Calculated properties

[PET-OMat-S (machine-learned potential)] antiperovskite Sr3SnO: volume = 27.9 Å³/atom
[hybrid DFT (HSE06)] molybdenum diphosphide (C2/m, No. 12): density of states within about 0.2 eV of the Fermi level = 0.122 states/eV per atom, shear modulus (Hill average) = 137.0 GPa, Young's modulus (Hill average) = 335.9 GPa, Poisson's ratio (Hill average) = 0.226, longitudinal speed of sound in a polycrystal = 7.948 km/s, transverse speed of sound in a polycrystal = 4.731 km/s
[DFT (LDA)] NaIn2Br3 (Immm, No. 71): mean electron effective mass = 0.41 m_e
[hybrid DFT (HSE06)] HfV2Al4 (I4/mmm): density of states within about 0.2 eV of the Fermi level = 0.331 states/eV per atom, shear modulus (Hill average) = 97.01 GPa, Young's modulus (Hill average) = 237.3 GPa, elastic constant C11 = 245.8 GPa, elastic constant C12 = 129.7 GPa, elastic constant C13 = 57.83 GPa
[hybrid DFT (HSE06)] B19 TiPd, (100)-plane biaxial strain: +1.2% (remark: without LO-TO splitting): highest zone-center phonon frequency = 235 cm-1
[hybrid DFT (HSE06)] lithium bisulfide (Ama2, No. 40): highest zone-centre vibration of the computed cell = 2702 cm⁻¹
[DFT (PBEsol)] Ba4CaBi2O2 (P4/mmm, No. 123): shear modulus (Hill average) = 19.71 GPa, Young's modulus (Hill average) = 50.94 GPa, elastic constant C11 = 58.98 GPa, elastic constant C12 = 37.93 GPa, elastic constant C13 = 24.26 GPa, elastic constant C33 = 77.22 GPa
[evGW0@r2SCAN] KLiO (Cmce, No. 64), +2.25% shear deformation between [100] and [010]: calculated band gap = 5.06 eV